We ran r²SCAN on Pd4CuGa (space group Cmmm) and found that its average Bader volume of Pd is 15.8 Å3, its average Bader volume of Cu is 10.6 Å3 and its average Bader volume of Ga is 11.0 Å3.
When BaCa2PtO5 (space group Immm) is calculated with r²SCAN, the average Bader volume of Ba is 23.4 Å3, the average Bader volume of Ca is 11.8 Å3, the average Bader volume of Pt is 11.7 Å3 and the average Bader volume of O is 13.6 Å3.
We ran r²SCAN on Nb3RhIr2 (space group P4/mmm) and found that its average Bader volume of Nb is 13.0 Å3, its average Bader volume of Rh is 17.8 Å3 and its average Bader volume of Ir is 19.0 Å3.
When Sc6C3P (space group P21/m) is calculated with r²SCAN, the average Bader volume of Sc is 11.5 Å3, the average Bader volume of C is 19.9 Å3 and the average Bader volume of P is 27.6 Å3.
We ran r²SCAN on NbPd6Pt2 (space group C2/m) and found that its average Bader volume of Nb is 11.9 Å3, its average Bader volume of Pd is 15.0 Å3 and its average Bader volume of Pt is 17.3 Å3.
When CrTiIrO6 (space group P42nm) is calculated with r2SCAN+U, the average Bader volume of Cr is 7.4 Å3, the average Bader volume of Ti is 6.8 Å3, the average Bader volume of Ir is 11.4 Å3 and the average Bader volume of O is 11.3 Å3.
When TiAuSi2 (space group Cmcm) is calculated with r²SCAN, the average Bader volume of Ti is 10.5 Å3, the average Bader volume of Au is 21.9 Å3 and the average Bader volume of Si is 15.2 Å3.
We ran r²SCAN on Ba6CmO8 (space group Fm-3m) and found that its average Bader volume of Ba is 25.8 Å3, its mean atomic basin volume of curium from Bader analysis is 16.0 Å3 and its average Bader volume of O is 18.0 Å3.